First-principles data

PBEsol predicts that Cd8S3O2SeTe2 (Pmm2, orthorhombic) has a lattice parameter a of 4.130 Å, a unit cell dimension b of 8.371 Å, a lattice parameter c of 11.47 Å, a ρ of 5.701 g cm⁻³ and an average nearest-neighbor distance ⟨dNN⟩ of 2.410 Å.